First-principles data

Calculations on a B atom (in B2H5; bonded to 3 H and B, and to Si of the surface) of the adsorbed product of the step Si-H* + B2H6 → Si-B2H5* + H2 on Si(100)-(2×1), with one H on each dimer atom (coverage 0.85 per nm²) with HSE06 ΔSCF on r2SCAN+rVV10 geometries (remark: its lab check passed, but had no case like this; the product may have lower forms; less sure, as electrons probably drifted into a level that the hole pulls down) yield a B 1s binding energy (referenced to the vacuum level of the adsorbate-free surface, calibrated to one measured line) of 194.51 eV.